| Formula | Symmetry | System | Functional | Result |
|---|---|---|---|---|
| rhombohedral LaMoS3 | R-3 | - | HSE06 | calculated minimum direct band gap 2.04 eV; calculated band gap with SOC 1.96 eV |
| Y2HfS5 | Pnma | neutral Hf vacancy, Hf-rich | r2SCAN | E_f 8.26 eV |
| tetragonal Zn3P2S8 | P-4n2 | - | r2SCAN | magnetic moment 0.00 μ_B/atom |
| monoclinic LiNi3Mo4O16 | P2 | - | r2SCAN | crystal density 5.45 g/cc; energy relative to the most stable decomposition products 26 meV atom⁻¹; cohesive energy per atom 5.35 eV per atom |